Simulation summary

Task: estimate the r²SCAN result for monoclinic V2Pd8Ag [#12].
Answer: mean Bader charge (V) 1.24 e, mean Bader charge (Pd) -0.32 e and mean Bader charge (Ag) 0.11 e

Q: What does r²SCAN give for Ni2PtSn [P4/mmm]?
A: The reflectance (450 nm) is 52 %, the reflectance (550 nm) is 66 %, the reflectance (633 nm) is 68 % and the reflectance (650 nm) is 68 %.

Task: estimate the r²SCAN result for tetragonal MnCoGa2 [#123].
Answer: states at the Fermi level per eV per atom of its element (Mn 3d) 0.50, states at the Fermi level per eV per atom of its element (Co 3d) 0.61, states at the Fermi level per eV per atom of its element (Ga 4s) 0.017 and states at the Fermi level per eV per atom of its element (Ga 4p) 0.17

Q: What does r²SCAN shifted to the HSE06 gap give for GeSiON2 [P21]?
A: The refractive index at 589 nm (at 28° from c) is 1.79, the refractive index at 589 nm (at 55° from a) is 1.86 and the refractive index at 589 nm (along b) is 1.88.